DFT results

lithium aluminum chloride (LiAlCl$_{4}$), atomically thin sheet
functional: PBE
electron affinity: 3.02 eV